Simulation summary

TaNbV2O6 in R3, no. 146 by r2SCAN+U (remark: without LO-TO splitting) -> highest zone-center phonon 657 cm-1
Sr6Co(CN2)2N3 in P2_12_12, no. 18 by r2SCAN meta-GGA (remark: without LO-TO splitting) -> highest zone-center phonon 2056 cm-1